{"compound": "Ti3MoCo2Si2Ge", "space_group": "Pm, #6", "method": "BEEF-vdW", "formation energy [eV/atom]": -0.66}
{"compound": "FrSnAs", "space_group": "P63mc", "method": "BEEF-vdW", "remark": "doubtful: it includes the strain energy of another functional's geometry", "formation energy [eV/atom]": -0.33}
{"compound": "Ti3Co2Ga3", "space_group": "P-62m", "method": "PBEsol", "formation energy [eV/atom]": -0.54}
{"compound": "RhAg2F8", "space_group": "C2/m, #12", "method": "SevenNet-0 (machine-learned potential)", "formation energy [eV/atom]": -1.26}
{"compound": "MgZn2Hg2Se2Te3", "space_group": "P1", "method": "PET-MAD-S 1.6+D3(BJ) (machine-learned potential)", "formation energy [eV/atom]": -0.56}
{"compound": "Fe2Si8As3P5", "space_group": "P1, #1", "method": "PBEsol", "formation energy [eV/atom]": -0.28}
{"compound": "Ag2ZnAsSe3S", "space_group": "P1, #1", "method": "r2SCAN", "formation energy [eV/atom]": -0.23}
{"compound": "Hf3Ti2Se8Te2", "space_group": "Cm, #8", "system": "atomically thin sheet, 1 layer", "method": "r2SCAN", "remark": "doubtful: it includes the strain energy of another functional's geometry", "formation energy [eV/atom]": -1.31}